Calculated properties

With CCSD(T)//ωB97X-D3(BJ), we obtain for the gas-phase dissociative electron attachment e⁻ + SnCl3(OEt) → SnCl3 + OEt⁻ (remark: not checked against measurements) a 0 K thermochemical threshold energy of 1.59 eV.
Calculations on the gas-phase ion-pair formation e⁻ + Nb(iPr)Cl4 → Nb(iPr)Cl3⁺ + Cl⁻ + e⁻ with ωB97M-V//ωB97X-D3(BJ) (remark: not checked against measurements) yield a 0 K thermochemical threshold energy of 6.67 eV.